Simulation summary

(2×1)-reconstructed Si(001) slab with the remaining surface sites capped by H atoms, reaction F* + H* → HF(g) (recombinative desorption) at facing atoms of two dimer rows (Ge-F and Ge-H), periodic cell with a 2.36 nm² cross section by r²SCAN+rVV10 => F-H distance at the transition state (a bond that the reaction forms) 1.19 Å, Ge-H distance at the transition state (a bond that the reaction breaks) 1.90 Å, Ge-F distance at the transition state (a bond that the reaction breaks) 2.16 Å, lower bound on the transition state's imaginary frequency 919 cm-1